DFT results

When YWFe6Co5 in Imm2 is calculated with r2SCAN, the net spin moment is 1.80 Bohr magnetons per atom.
When millerite (NiS) in R3m is calculated with r2SCAN, the net spin moment is 0.00 Bohr magnetons per atom.
When Ti2PdPtGa2 in P-6m2 is calculated with r2SCAN, the net spin moment is 0.00 Bohr magnetons per atom.
We ran r2SCAN on MgNb3Fe8 in R3m and found that its net spin moment is 1.31 Bohr magnetons per atom.
When Ti2FeNi9 in P4/mmm is calculated with r2SCAN, the net spin moment is 0.45 Bohr magnetons per atom.
When CeNi2Sn2 in P4/nmm is calculated with r2SCAN, the net spin moment is 0.00 Bohr magnetons per atom.
We ran r2SCAN on Sc5Co2Ga in I4/mcm and found that its net spin moment is 0.00 Bohr magnetons per atom.
We ran r2SCAN on CuZn2AsO6 in C2/c and found that its net spin moment is 0.00 Bohr magnetons per atom.
When VNi4Pt in F-43m is calculated with r2SCAN, the net spin moment is 0.17 Bohr magnetons per atom.
We ran r2SCAN on Sc4Mn3Al16 in P4/mmm and found that its net spin moment is 0.00 Bohr magnetons per atom.
When Sr10CuRu4O20 in I4/m is calculated with r2SCAN+U, the net spin moment is 0.03 Bohr magnetons per atom.
When BaFe12O19 in P6_3/mmc is calculated with r2SCAN+U, the net spin moment is 0.62 Bohr magnetons per atom. When it is measured, the saturation moment per atom is 0.622 μB (hexagonal, low temperature).
When TlAgMnCl5 in P-1 is calculated with r2SCAN+U+rVV10, the net spin moment is 0.00 Bohr magnetons per atom.
When BaPuCl4 in C2/c is calculated with r2SCAN+rVV10, the net spin moment is 1.00 Bohr magnetons per atom.
When Ti12Ga3Sb in Pmmm is calculated with r2SCAN, the net spin moment is 0.00 Bohr magnetons per atom.
When Ac3NpO7 in Cmcm is calculated with r2SCAN+U, the net spin moment is 0.18 Bohr magnetons per atom.
When NiIrSbO6 in P42nm is calculated with r2SCAN+U, the net spin moment is 0.00 Bohr magnetons per atom.
When SrCrF5 in C2/c is calculated with r2SCAN+U, the net spin moment is 0.00 Bohr magnetons per atom.
We ran r2SCAN+U on BaMnSi3O9 in P-6c2 and found that its net spin moment is 0.00 Bohr magnetons per atom.
When ScNiPdPt in Pmmm is calculated with r2SCAN, the net spin moment is 0.14 Bohr magnetons per atom.
When Nb2VPd9 in P4/mmm is calculated with r2SCAN, the net spin moment is 0.00 Bohr magnetons per atom.
We ran r2SCAN on SrMg2Ni9 in R-3m and found that its net spin moment is 0.33 Bohr magnetons per atom.
We ran r2SCAN+U on BiGaCrO5 in C2/c and found that its net spin moment is 0.25 Bohr magnetons per atom.
We ran r2SCAN on YbLuRh4 in F-43m and found that its net spin moment is 0.00 Bohr magnetons per atom.
When Y2Co2Ga in Cmmm is calculated with r2SCAN, the net spin moment is 0.00 Bohr magnetons per atom.
When Cs6HgBr5 in C2/m is calculated with r2SCAN+rVV10, the net spin moment is 0.00 Bohr magnetons per atom.
When La3CoIn in C2/m is calculated with r2SCAN, the net spin moment is 0.00 Bohr magnetons per atom.
We ran r2SCAN on Sr5Mg4Ga4 in I4/m and found that its net spin moment is 0.03 Bohr magnetons per atom.
We ran r2SCAN+rVV10 on RbGdCuTe3 in Cmcm and found that its net spin moment is 1.12 Bohr magnetons per atom.
We ran r2SCAN on Y7Co2Te2 in Imm2 and found that its net spin moment is 0.00 Bohr magnetons per atom.
We ran r2SCAN+rVV10 on C13H9CuN3O3S2 in P-1 and found that its net spin moment is 0.03 Bohr magnetons per atom.
When Tl3Mn2CrF9 in C2/m is calculated with r2SCAN+U, the net spin moment is 0.00 Bohr magnetons per atom.